Relaxed structures from a DFT study of a Ga vacancy near the interface of Si3N4 on the polar faces of Al0.25Ga0.75N

They can include metastable forms and reference structures, such as a clean host or a free molecule. Learned potentials proposed many of the starting structures, and made any amorphous part.

A periodic cell (Al20Ga54H21N146Si50, net moment 3 μB), relaxed in HSE06:
291
Lattice="11.4786 0 0 -0.4415 11.4701 0 -0.3003 -0.2072 23.7841" pbc="T T T"
H 7.274 10.325 0.011
N 10.198 1.202 0.466
N 0.039 6.63 0.528
N 9.174 4.407 0.672
N 6.991 1.979 0.792
N 3.833 2.714 0.829
N 0.752 3.521 0.83
N 6.089 5.024 0.762
N 2.124 8.898 0.834
N 10.562 9.68 0.816
N 4.306 11.077 0.766
N 1.637 0.415 0.948
N 8.303 7.369 0.911
N 5.24 8.038 0.903
N 3.102 5.801 0.951
N 7.467 10.422 0.995
Ga 8.741 2.496 1.242
Al 0.406 1.677 1.349
Ga 10.138 7.856 1.323
Al 9.249 10.968 1.307
Ga 6.538 0.276 1.423
Ga 3.364 0.892 1.431
Ga 5.689 3.188 1.397
Ga 10.951 4.867 1.388
Ga 7.833 5.569 1.436
Al 4.763 6.266 1.449
Ga 1.792 7.048 1.361
Al 0.839 10.188 1.412
Ga 2.579 4.092 1.455
Ga 6.983 8.632 1.529
Ga 3.901 9.329 1.487
N 8.791 2.51 3.248
N 9.225 10.934 3.221
N 0.356 1.753 3.261
N 10.962 4.837 3.299
N 10.1 7.834 3.282
N 0.861 10.072 3.319
N 6.525 0.203 3.367
N 3.495 0.951 3.376
N 5.662 3.314 3.355
N 2.575 4.049 3.401
N 7.823 5.536 3.357
N 4.826 6.324 3.369
N 1.737 7.106 3.354
N 6.942 8.611 3.434
N 3.898 9.319 3.41
Ga 1.686 0.448 3.901
Ga 10.097 1.235 3.938
Ga 6.999 2.007 3.932
Ga 9.202 4.279 3.948
Al 3.042 5.823 3.914
Ga 10.541 9.646 3.91
Ga 3.904 2.749 3.987
Ga 0.802 3.513 3.961
Al 6.086 5.049 3.97
Ga -0.028 6.597 3.968
Ga 8.318 7.334 3.952
Al 5.214 8.075 4.008
Al 2.141 8.847 3.979
Ga 7.452 10.43 3.965
Ga 4.345 11.14 4.034
N 3.001 5.835 5.844
N 1.693 0.461 5.871
N 10.101 1.217 5.881
N 6.991 1.949 5.904
N 3.895 2.742 5.929
N 0.776 3.534 5.916
N 9.252 4.292 5.899
N 6.104 5.033 5.856
N -0.02 6.543 5.913
N 8.315 7.349 5.882
N 5.187 8.123 5.888
N 2.167 8.839 5.877
N 10.532 9.641 5.864
N 7.419 10.444 5.905
N 4.366 11.123 5.986
Ga 10.105 7.86 6.444
Al 6.553 0.2 6.539
Ga 8.77 2.481 6.522
Ga 5.671 3.247 6.532
Ga 2.569 4.043 6.516
Al 10.984 4.793 6.513
Ga 7.871 5.549 6.488
Ga 4.775 6.314 6.509
Al 1.724 7.087 6.475
Ga 6.973 8.645 6.496
Al 3.89 9.359 6.519
Ga 0.822 10.137 6.489
Ga 3.448 0.956 6.562
Ga 0.379 1.725 6.555
Ga 9.21 10.905 6.583
N 10.03 7.625 8.337
N 6.525 0.206 8.444
N 10.998 4.774 8.415
N 7.812 5.534 8.427
N 1.735 7.088 8.375
N 6.932 8.627 8.444
N 3.922 9.322 8.415
N 1.071 10.244 8.419
N 3.421 1.003 8.529
N 0.413 1.697 8.531
N 8.766 2.501 8.464
N 5.63 3.276 8.491
N 2.611 4.004 8.482
N 4.827 6.311 8.474
N 9.166 10.938 8.464
Ga 9.198 4.301 9.022
Al 6.1 5.021 9.047
Ga 0.001 6.57 9.028
Ga 8.253 7.347 9.011
Al 5.223 8.087 9.026
Ga 10.088 1.165 9.111
Ga 6.99 1.985 9.083
Al 3.901 2.757 9.099
Ga 0.843 3.501 9.127
Ga 3.03 5.804 9.088
Ga 2.17 8.825 9.134
Ga 7.475 10.409 9.087
Ga 4.311 11.132 9.063
Al 1.71 0.486 9.188
N 6.131 5.008 10.944
N -0.011 6.659 10.944
N 8.346 7.399 10.914
N 5.215 8.088 10.918
N 3.902 2.772 11.002
N 9.199 4.327 10.952
N 2.963 5.85 11.039
N 4.262 11.049 11.011
N 1.681 0.451 11.104
N 10.066 1.296 11.066
N 7.039 1.987 11.063
N 0.82 3.502 11.129
N 2.174 8.819 11.098
N 7.435 10.422 11.069
Ga 10.971 4.87 11.524
Ga 6.463 0.175 11.593
Al 8.787 2.589 11.571
Ga 5.672 3.233 11.624
Ga 7.864 5.628 11.577
Ga 4.785 6.276 11.559
Ga 10.095 7.895 11.573
Ga 6.984 8.612 11.567
Al 3.935 9.268 11.605
Ga 3.481 0.977 11.703
Al 0.345 1.712 11.656
Al 1.675 7.083 11.688
N 10.559 9.788 11.711
Ga 2.604 4.063 11.783
Ga 9.086 11.082 11.843
Ga 1.004 10.149 11.967
H 0.243 1.524 13.236
H 3.702 1.133 13.288
N 6.094 0.049 13.433
N 8.939 2.957 13.384
N 10.805 5.209 13.451
N 8.084 5.779 13.492
N 5.013 6.108 13.457
N 9.989 7.806 13.481
N 6.978 8.28 13.452
N 1.394 7.178 13.557
N 4.066 8.689 13.561
N 5.566 3.151 13.732
N 2.947 4.291 13.66
N 9.007 0.034 13.843
H 6.537 3.403 13.945
H -0.012 4.542 13.876
Si 9.158 4.575 13.926
N 1.629 9.855 13.862
Si 8.391 7.42 14.007
Si 5.492 7.616 14.046
H 4.272 9.622 13.95
Si -0.21 6.848 14.118
Si 4.548 4.66 14.218
H 0.453 2.658 14.307
Si 2.401 8.351 14.334
H 9.309 11.008 14.384
Si 5.599 1.373 14.462
Si 6.942 11.223 14.508
Si 8.83 1.754 14.586
N 0.556 3.4 15.01
Si 2.175 3.916 15.127
Si 0.912 10.617 15.139
N 7.25 1.417 15.169
N 1.527 0.82 15.392
N 10.683 10.659 15.54
N 9.21 4.328 15.593
N 3.372 2.755 15.708
N 8.466 7.872 15.711
N 4.657 0.486 15.778
N 10.1 1.852 15.775
N 5.691 7.664 15.757
N 6.581 10.194 15.793
N 4.697 4.849 15.95
N -0.389 6.801 15.867
Si 10.621 3.471 16.027
N 2.812 8.05 16.021
Si -0.098 0.819 16.142
Si 3.026 1.197 16.151
H 9.04 5.114 16.204
N 1.943 5.265 16.255
Si 7.034 8.605 16.291
Si 4.532 3.359 16.846
Si 9.804 7.594 16.75
Si 4.379 7.939 16.757
N 1.287 10.033 16.77
Si 5.264 10.88 16.785
H 6.411 2.071 16.93
Si 0.488 5.761 17.009
Si 3.436 5.409 17.058
Si -0.366 10.21 17.162
N 4.243 9.586 17.385
N 11.066 4.226 17.469
Si 2.512 9.167 17.459
N 5.685 2.374 17.584
H 6.811 6.06 17.694
N 2.59 1.372 17.793
N 10.297 8.924 17.793
N -0.147 0.326 17.866
N 9.401 6.441 17.942
N 6.841 0.135 18.036
N 4.055 6.713 17.957
N 7.081 8.781 18.006
N 3.492 4.021 18.062
H 2.03 0.636 18.194
N 0.603 6.758 18.441
H 8.736 2.156 18.545
Si 7.93 6.003 18.649
Si 7.365 10.373 18.733
Si 2.674 2.745 18.8
Si 10.061 3.901 18.908
Si 5.9 1.293 19.013
N 9.649 2.221 18.982
N 8.355 4.44 19.199
Si 10.568 6.524 19.228
N 2.112 8.85 19.192
Si 10.362 0.696 19.281
N 8.974 10.683 19.355
Si 10.105 9.307 19.493
Si 6.5 8.135 19.569
Si 4.273 6.288 19.676
N 4.978 -0.055 19.811
N 1.301 3.04 19.827
Si 1.601 7.272 19.791
N 10.932 4.989 19.932
N 3.818 2.303 19.978
N 5.422 4.915 20.029
N 2.562 5.869 20.128
N 7.496 6.87 20.099
N 4.895 7.935 20.122
N 6.398 2.495 20.226
N 9.895 7.783 20.171
N 6.638 9.763 20.169
Si 7.104 4.066 20.295
N 2.139 0.327 20.358
N -0.026 9.897 20.44
Si 1.719 10.07 20.427
Si 1.126 4.667 20.469
Si 4.895 3.376 20.614
Si 3.771 0.741 20.654
Si 4.783 9.75 20.652
Si 1.129 1.607 20.905
N 10.99 0.941 20.998
H -0.383 10.711 20.954
Si 8.69 7.38 21.319
N 0.693 7.367 21.4
H 0.148 8.227 21.35
N 3.141 9.896 21.519
Si 7.262 10.098 21.767
N 8.374 0.282 22.015
N 7.346 4.33 22.032
N 0.772 4.832 22.181
N 9.542 6.033 22.209
N 8.199 8.748 22.172
H 7.569 0.829 22.337
N 4.068 0.946 22.33
N 4.506 3.649 22.268
N 5.532 10.157 22.252
Si 9.811 1.259 22.377
N 1.668 2.302 22.392
N 10.108 3.038 22.378
H 5.463 6.142 22.395
Si -0.171 6.24 22.491
Si 8.956 4.407 22.686
Si 5.761 4.752 22.793
Si 4.052 10.834 22.804
Si 3.421 2.416 22.894
Si 0.368 3.352 22.893
H 1.895 8.682 23.599
H 10.213 9.455 23.578
H 7.949 7.319 23.686
H 4.965 7.878 23.668

A periodic cell (Al20Ga54H21N146Si50, net moment 1 μB), relaxed in HSE06:
291
Lattice="11.4786 0 0 -0.4415 11.4701 0 -0.3003 -0.2072 23.7841" pbc="T T T"
H 7.276 10.322 0.012
N 10.198 1.202 0.466
N 0.039 6.629 0.527
N 9.174 4.408 0.672
N 6.99 1.98 0.793
N 3.832 2.713 0.83
N 0.752 3.522 0.83
N 6.09 5.024 0.763
N 2.123 8.897 0.834
N 10.561 9.68 0.816
N 4.305 11.075 0.766
N 1.637 0.414 0.948
N 3.101 5.801 0.949
N 8.303 7.368 0.908
N 5.24 8.037 0.903
N 7.467 10.42 0.997
Ga 8.741 2.499 1.24
Al 0.406 1.678 1.347
Ga 10.138 7.855 1.323
Al 9.248 10.967 1.307
Ga 6.536 0.275 1.42
Ga 3.363 0.892 1.43
Ga 5.688 3.189 1.397
Ga 10.951 4.869 1.39
Ga 7.833 5.57 1.439
Al 4.762 6.265 1.45
Ga 1.79 7.046 1.364
Al 0.838 10.186 1.412
Ga 2.579 4.093 1.455
Ga 6.984 8.627 1.529
Ga 3.901 9.327 1.486
N 8.788 2.514 3.246
N 9.224 10.933 3.224
N 0.357 1.755 3.26
N 10.962 4.839 3.3
N 10.1 7.833 3.279
N 0.861 10.07 3.319
N 6.521 0.204 3.365
N 3.494 0.951 3.376
N 5.661 3.316 3.355
N 2.574 4.049 3.401
N 7.824 5.539 3.358
N 4.824 6.323 3.369
N 1.734 7.105 3.354
N 6.942 8.607 3.433
N 3.898 9.317 3.41
Ga 1.685 0.446 3.9
Ga 10.097 1.242 3.925
Ga 6.998 2.008 3.928
Ga 9.202 4.284 3.95
Al 3.04 5.824 3.917
Ga 10.543 9.636 3.911
Ga 3.902 2.75 3.986
Ga 0.801 3.517 3.962
Al 6.088 5.051 3.972
Ga -0.033 6.601 3.983
Ga 8.325 7.336 3.966
Al 5.214 8.073 4.008
Al 2.141 8.843 3.98
Ga 7.444 10.426 3.951
Ga 4.341 11.137 4.032
N 3 5.833 5.844
N 1.692 0.458 5.872
N 10.099 1.225 5.875
N 6.99 1.948 5.903
N 3.894 2.741 5.929
N 0.774 3.533 5.917
N 9.252 4.294 5.9
N 6.105 5.033 5.856
N -0.022 6.545 5.918
N 8.32 7.353 5.888
N 5.188 8.121 5.889
N 2.167 8.836 5.877
N 10.532 9.636 5.864
N 7.412 10.443 5.898
N 4.364 11.121 5.986
Al 6.548 0.201 6.53
Ga 0.383 1.728 6.549
Ga 8.766 2.492 6.512
Ga 5.669 3.251 6.531
Ga 2.568 4.044 6.517
Al 10.985 4.8 6.524
Ga 7.873 5.557 6.498
Ga 4.773 6.31 6.511
Al 1.718 7.083 6.482
Ga 6.975 8.633 6.497
Al 3.89 9.353 6.52
Ga 0.823 10.129 6.486
Ga 9.211 10.899 6.48
Ga 3.447 0.955 6.559
Ga 10.105 7.851 6.551
N 6.526 0.206 8.441
N 11.003 4.766 8.42
N 7.808 5.532 8.431
N 1.728 7.081 8.377
N 10.072 7.803 8.415
N 6.937 8.613 8.446
N 3.926 9.315 8.417
N 1.082 10.246 8.418
N 9.037 11.066 8.395
N 3.424 1 8.529
N 0.419 1.691 8.533
N 8.761 2.496 8.46
N 5.63 3.272 8.492
N 2.613 3.997 8.481
N 4.821 6.302 8.474
Ga 9.202 4.321 9.017
Al 6.105 5.023 9.047
Ga -0.068 6.629 9
Ga 8.344 7.36 8.99
Al 5.226 8.071 9.025
Ga 10.108 1.254 9.137
Ga 6.983 1.991 9.089
Al 3.902 2.757 9.1
Ga 0.844 3.517 9.128
Ga 3.016 5.804 9.086
Ga 2.165 8.811 9.129
Ga 7.392 10.373 9.109
Ga 4.302 11.122 9.064
Al 1.72 0.487 9.196
N 9.2 4.317 10.949
N 6.129 5 10.946
N -0.01 6.65 10.94
N 8.34 7.388 10.913
N 5.213 8.082 10.916
N 3.903 2.765 11.003
N 2.964 5.845 11.039
N 4.265 11.045 11.011
N 1.681 0.446 11.109
N 10.069 1.289 11.073
N 7.039 1.981 11.064
N 0.821 3.494 11.133
N 2.172 8.817 11.096
N 7.439 10.414 11.069
Ga 10.973 4.873 11.515
Ga 10.097 7.888 11.544
Ga 6.461 0.172 11.598
Al 8.784 2.59 11.577
Ga 5.671 3.232 11.627
Ga 7.865 5.626 11.571
Ga 4.784 6.269 11.558
Ga 6.986 8.592 11.564
Al 3.933 9.259 11.603
Ga 3.483 0.972 11.707
Al 0.353 1.711 11.668
Al 1.668 7.076 11.679
N 10.556 9.787 11.724
Ga 2.604 4.061 11.783
Ga 9.085 11.077 11.869
Ga 1.004 10.139 11.974
H 0.237 1.513 13.244
H 3.705 1.126 13.292
N 6.097 0.047 13.435
N 8.939 2.955 13.387
N 10.804 5.207 13.449
N 8.085 5.779 13.491
N 5.014 6.105 13.457
N 9.991 7.808 13.467
N 6.978 8.281 13.452
N 1.395 7.176 13.553
N 4.067 8.685 13.56
N 5.568 3.147 13.734
N 2.949 4.286 13.661
N 9.009 0.031 13.847
H 6.539 3.401 13.946
H -0.011 4.543 13.872
Si 9.159 4.577 13.925
H 4.271 9.619 13.949
N 1.632 9.852 13.864
Si 8.394 7.421 13.999
Si 5.493 7.613 14.045
Si -0.211 6.849 14.109
Si 4.549 4.658 14.218
H 0.453 2.656 14.309
Si 2.402 8.346 14.332
H 9.311 11.007 14.392
Si 5.599 1.373 14.464
Si 6.943 11.221 14.512
Si 8.83 1.756 14.591
N 0.558 3.398 15.011
Si 2.176 3.914 15.127
Si 0.915 10.615 15.139
N 7.251 1.415 15.172
N 1.529 0.818 15.392
N 10.684 10.659 15.538
N 9.209 4.325 15.592
N 3.374 2.753 15.709
N 8.468 7.873 15.706
N 4.658 0.484 15.779
N 10.102 1.851 15.776
N 5.692 7.663 15.757
N 6.582 10.192 15.795
N -0.388 6.801 15.861
Si 10.623 3.471 16.027
N 4.699 4.847 15.95
N 2.813 8.048 16.02
Si -0.095 0.819 16.143
Si 3.027 1.195 16.153
H 9.039 5.111 16.203
N 1.944 5.264 16.254
Si 7.036 8.602 16.289
Si 9.805 7.593 16.746
Si 4.533 3.358 16.848
Si 4.38 7.938 16.756
N 1.288 10.031 16.77
Si 5.265 10.878 16.787
H 6.411 2.07 16.93
Si 0.489 5.763 17.005
Si 3.436 5.408 17.058
Si -0.365 10.209 17.162
N 4.244 9.584 17.385
N 11.067 4.227 17.468
Si 2.513 9.165 17.459
N 5.686 2.373 17.585
H 6.812 6.059 17.693
N 2.59 1.371 17.794
N 10.296 8.924 17.791
N -0.146 0.325 17.865
N 9.401 6.441 17.938
N 6.842 0.133 18.036
N 4.056 6.711 17.957
N 7.082 8.779 18.005
N 3.492 4.019 18.063
H 2.032 0.635 18.196
N 0.603 6.758 18.438
H 8.738 2.156 18.543
Si 7.931 6.002 18.648
Si 7.366 10.371 18.732
Si 2.674 2.744 18.801
Si 10.062 3.901 18.907
Si 5.901 1.292 19.014
N 9.652 2.22 18.98
N 8.356 4.44 19.198
Si 10.568 6.523 19.225
N 2.113 8.849 19.191
Si 10.363 0.695 19.28
N 8.975 10.682 19.354
Si 10.105 9.306 19.491
Si 6.501 8.134 19.568
Si 4.274 6.287 19.676
N 4.979 -0.056 19.81
N 1.301 3.039 19.826
Si 1.602 7.271 19.79
N 10.934 4.99 19.93
N 3.818 2.303 19.979
N 5.423 4.914 20.029
N 2.562 5.868 20.126
N 7.497 6.869 20.097
N 4.895 7.934 20.122
N 6.399 2.494 20.226
N 9.895 7.782 20.168
N 6.639 9.761 20.168
Si 7.105 4.066 20.294
N 2.139 0.326 20.358
N -0.026 9.897 20.437
Si 1.719 10.069 20.426
Si 1.126 4.666 20.469
Si 4.896 3.375 20.615
Si 3.771 0.74 20.654
Si 4.784 9.749 20.652
Si 1.129 1.606 20.905
N 10.99 0.94 20.998
H -0.382 10.71 20.952
Si 8.691 7.379 21.318
H 0.148 8.226 21.349
N 0.694 7.367 21.399
N 3.141 9.895 21.518
Si 7.263 10.098 21.766
N 8.374 0.282 22.014
N 7.347 4.33 22.032
N 0.772 4.832 22.18
N 9.543 6.032 22.208
N 8.2 8.748 22.17
H 7.569 0.829 22.336
N 4.068 0.946 22.33
N 4.507 3.648 22.268
N 5.532 10.156 22.252
Si 9.811 1.258 22.376
N 1.668 2.301 22.392
N 10.108 3.037 22.377
H 5.464 6.141 22.395
Si -0.17 6.24 22.491
Si 8.957 4.407 22.686
Si 5.762 4.752 22.794
Si 4.052 10.833 22.803
Si 3.421 2.416 22.894
Si 0.368 3.352 22.892
H 1.893 8.679 23.599
H 10.212 9.455 23.578
H 7.949 7.317 23.683
H 4.964 7.876 23.667

A periodic cell (Al20Ga54H21N146Si50, charge -1, net moment 2 μB), relaxed in HSE06:
291
Lattice="11.4786 0 0 -0.4415 11.4701 0 -0.3003 -0.2072 23.7841" pbc="T T T"
H 7.277 10.33 0.009
N 10.199 1.201 0.466
N 0.04 6.629 0.526
N 9.174 4.407 0.67
N 6.99 1.98 0.789
N 3.832 2.714 0.828
N 0.752 3.521 0.829
N 6.09 5.024 0.76
N 2.124 8.899 0.832
N 10.562 9.681 0.814
N 4.305 11.075 0.765
N 1.637 0.414 0.944
N 3.103 5.802 0.941
N 8.303 7.369 0.905
N 5.239 8.037 0.898
N 7.468 10.423 0.995
Ga 8.74 2.499 1.242
Al 0.407 1.678 1.348
Ga 10.139 7.856 1.323
Al 9.25 10.968 1.309
Ga 6.536 0.277 1.421
Ga 3.363 0.892 1.431
Ga 5.688 3.189 1.397
Ga 10.951 4.869 1.389
Ga 7.834 5.571 1.437
Al 4.762 6.265 1.449
Ga 1.792 7.047 1.363
Al 0.839 10.188 1.412
Ga 2.58 4.095 1.455
Ga 6.984 8.629 1.525
Ga 3.901 9.327 1.487
N 8.789 2.516 3.244
N 9.225 10.936 3.222
N 0.359 1.757 3.258
N 10.963 4.841 3.296
N 1.737 7.107 3.349
N 10.101 7.835 3.275
N 0.863 10.073 3.316
N 6.522 0.207 3.363
N 3.494 0.954 3.374
N 5.661 3.318 3.352
N 2.575 4.053 3.398
N 7.824 5.541 3.353
N 4.825 6.325 3.366
N 6.941 8.611 3.427
N 3.899 9.32 3.408
Ga 1.686 0.448 3.906
Ga 10.099 1.245 3.928
Ga 6.998 2.011 3.933
Al 3.041 5.827 3.923
Ga 10.545 9.639 3.915
Ga 3.903 2.753 3.99
Ga 0.802 3.52 3.965
Ga 9.203 4.288 3.953
Al 6.089 5.054 3.975
Ga -0.03 6.602 3.982
Ga 8.324 7.338 3.963
Al 5.215 8.076 4.01
Al 2.142 8.846 3.983
Ga 7.444 10.428 3.954
Ga 4.342 11.14 4.035
N 3.001 5.838 5.844
N 1.693 0.462 5.871
N 10.101 1.23 5.872
N 6.99 1.953 5.901
N 3.896 2.746 5.928
N 0.776 3.539 5.916
N 9.253 4.301 5.897
N 6.106 5.038 5.855
N -0.016 6.546 5.908
N 8.316 7.356 5.877
N 5.188 8.126 5.886
N 2.168 8.841 5.876
N 10.534 9.64 5.862
N 7.413 10.446 5.896
N 4.365 11.125 5.983
Al 6.549 0.206 6.535
Ga 8.768 2.498 6.517
Ga 5.671 3.257 6.538
Ga 2.569 4.049 6.525
Al 10.987 4.807 6.532
Ga 7.874 5.565 6.508
Ga 4.774 6.317 6.519
Al 1.717 7.088 6.489
Ga 10.102 7.846 6.546
Ga 6.978 8.635 6.504
Al 3.891 9.357 6.527
Ga 0.823 10.133 6.498
Ga 9.214 10.902 6.485
Ga 3.448 0.961 6.568
Ga 0.386 1.733 6.556
N 6.526 0.214 8.438
N 11.005 4.772 8.422
N 7.807 5.539 8.434
N 1.726 7.089 8.378
N 10.065 7.784 8.392
N 6.94 8.617 8.444
N 3.93 9.322 8.418
N 1.096 10.26 8.421
N 9.031 11.085 8.391
N 3.429 1.01 8.529
N 0.425 1.7 8.526
N 8.761 2.507 8.456
N 5.632 3.28 8.493
N 2.616 4.006 8.483
N 4.821 6.311 8.476
Ga 9.203 4.329 9.027
Ga -0.075 6.646 9.022
Ga 8.356 7.371 9.014
Al 5.229 8.081 9.037
Ga 10.114 1.266 9.143
Ga 6.987 1.996 9.095
Al 3.905 2.766 9.109
Ga 0.843 3.527 9.136
Al 6.107 5.032 9.056
Ga 3.013 5.815 9.095
Ga 2.164 8.818 9.142
Ga 7.394 10.377 9.114
Ga 4.304 11.13 9.074
Al 1.722 0.498 9.211
N 6.132 5.013 10.949
N 8.355 7.401 10.93
N 5.215 8.094 10.925
N 3.911 2.781 11.008
N 9.197 4.323 10.954
N 2.964 5.855 11.043
N -0.018 6.669 10.953
N 4.274 11.056 11.015
N 1.709 0.49 11.114
N 10.076 1.322 11.064
N 7.042 1.988 11.066
N 0.821 3.515 11.13
N 2.178 8.824 11.096
N 7.443 10.42 11.06
Ga 10.967 4.899 11.517
N 10.583 9.827 11.498
Ga 6.482 0.171 11.602
Al 8.79 2.59 11.585
Ga 5.679 3.244 11.63
Ga 7.875 5.643 11.577
Ga 4.785 6.28 11.56
Ga 10.121 8 11.581
Ga 6.999 8.601 11.573
Al 3.927 9.272 11.614
Ga 3.493 0.982 11.713
Al 0.358 1.728 11.665
Al 1.659 7.09 11.683
Ga 2.602 4.072 11.782
Ga 9.183 11.02 11.755
Ga 0.911 10.141 11.898
H 0.243 1.551 13.244
H 3.771 1.155 13.304
N 6.093 0.025 13.434
N 8.932 2.945 13.396
N 10.799 5.186 13.455
N 8.06 5.754 13.502
N 5.004 6.103 13.461
N 9.98 7.768 13.501
N 6.979 8.27 13.462
N 1.391 7.162 13.562
N 4.065 8.681 13.568
N 5.569 3.148 13.732
N 2.947 4.277 13.665
N 8.996 0.037 13.845
H -0.018 4.515 13.864
Si 9.15 4.565 13.929
N 1.63 9.847 13.855
H 6.539 3.399 13.953
Si 8.397 7.396 14.005
Si 5.49 7.61 14.045
H 4.267 9.615 13.957
Si -0.222 6.832 14.111
Si 4.549 4.652 14.215
H 0.451 2.652 14.313
Si 2.388 8.348 14.327
Si 5.585 1.356 14.446
H 9.304 10.995 14.352
Si 6.946 11.213 14.507
Si 8.824 1.731 14.584
N 0.558 3.385 15.026
Si 2.175 3.905 15.13
Si 0.911 10.604 15.126
N 7.234 1.408 15.168
N 1.524 0.809 15.391
N 10.683 10.649 15.542
N 9.208 4.323 15.6
N 3.371 2.743 15.714
N 8.459 7.85 15.72
N 4.65 0.471 15.78
N 10.093 1.843 15.783
N 5.686 7.653 15.761
N 6.579 10.183 15.796
N -0.385 6.785 15.874
Si 10.617 3.462 16.029
N 4.699 4.837 15.952
N 2.808 8.041 16.025
Si -0.102 0.809 16.134
Si 3.021 1.183 16.15
H 9.051 5.119 16.201
N 1.946 5.252 16.264
Si 7.032 8.592 16.287
Si 9.805 7.583 16.745
Si 4.533 3.347 16.844
Si 4.375 7.932 16.755
N 1.289 10.034 16.774
Si 5.262 10.869 16.779
H 6.4 2.049 16.916
Si 0.489 5.753 17.008
Si 3.44 5.398 17.059
Si -0.363 10.203 17.158
N 4.244 9.577 17.391
N 11.065 4.217 17.475
Si 2.511 9.16 17.453
N 5.687 2.361 17.583
H 6.81 6.055 17.698
N 2.588 1.362 17.797
N 10.301 8.915 17.793
N -0.149 0.319 17.866
N 9.402 6.436 17.948
N 6.844 0.125 18.036
N 4.058 6.702 17.96
N 7.08 8.772 18.007
N 3.498 4.011 18.067
H 2.013 0.634 18.189
N 0.605 6.746 18.447
H 8.756 2.145 18.501
Si 7.931 5.998 18.649
Si 7.366 10.363 18.729
Si 2.672 2.737 18.798
Si 10.061 3.895 18.907
Si 5.908 1.284 19.007
N 9.645 2.213 18.987
N 8.354 4.435 19.2
Si 10.568 6.517 19.229
N 2.113 8.843 19.193
Si 10.361 0.688 19.276
N 8.974 10.674 19.358
Si 10.108 9.3 19.488
Si 6.5 8.129 19.567
Si 4.272 6.282 19.674
N 4.98 -0.057 19.812
N 1.296 3.035 19.825
Si 1.603 7.266 19.791
N 10.928 4.982 19.937
N 3.805 2.303 19.989
N 5.423 4.91 20.032
N 2.563 5.863 20.132
N 7.496 6.865 20.101
N 4.895 7.929 20.126
N 6.393 2.489 20.224
N 9.898 7.778 20.174
N 6.637 9.757 20.169
Si 7.102 4.059 20.293
N 2.138 0.32 20.362
N -0.026 9.891 20.441
Si 1.719 10.064 20.424
Si 1.123 4.661 20.467
Si 4.893 3.371 20.612
Si 4.784 9.746 20.65
Si 3.77 0.738 20.653
Si 1.128 1.602 20.904
N 10.989 0.937 20.999
H -0.383 10.705 20.954
Si 8.69 7.376 21.317
N 0.696 7.364 21.404
H 0.15 8.223 21.352
N 3.142 9.892 21.519
Si 7.263 10.094 21.765
N 8.374 0.278 22.017
N 7.346 4.324 22.031
N 0.771 4.829 22.18
N 9.542 6.03 22.21
N 8.199 8.744 22.172
H 7.57 0.823 22.344
N 4.067 0.942 22.331
N 4.508 3.644 22.268
N 5.532 10.154 22.252
Si 9.812 1.256 22.375
N 1.667 2.299 22.391
N 10.108 3.035 22.377
H 5.463 6.138 22.392
Si -0.17 6.238 22.491
Si 8.956 4.405 22.684
Si 5.762 4.748 22.791
Si 4.052 10.831 22.802
Si 3.421 2.413 22.892
Si 0.368 3.349 22.892
H 1.894 8.68 23.596
H 10.213 9.457 23.576
H 7.951 7.32 23.68
H 4.962 7.876 23.664
